* B-for-Si substitution at the coincidence interface of Ru(0001) on tetragonal MoSi2(110), energetically preferred site, coverage of one solute per 1.24 nm², surface cells matched 7:19, misorientation 4.2°, Ru in-plane strains 1.6% and 1.3%: DFT (r2SCAN) (remark: an idealized interface, with no sites tried inside the Ru) shortest B-Ru distance from the solute 2.07 Å, shortest B-Si distance from the solute 2.28 Å, shortest B-Mo distance from the solute 2.28 Å, Bader charge of the B solute -0.49 e, Voronoi volume of the B solute 11.3 Å³